Compound, System, Functional, Zr–C distance (center to ligand) [Å], Zr–O distance (center to ligand) [Å], Narrowest C–Zr–O angle [degrees], Largest ∠C–Zr–O [degrees], Smallest O–Zr–O bond angle [degrees], Widest angle at zirconium between two Zr–O bonds [degrees]
gaseous ZrPh(OMe)3, name: trimethoxo(phenyl)zirconium, ωB97X-D3(BJ), 2.243, 1.924, 105, 107, 112, 114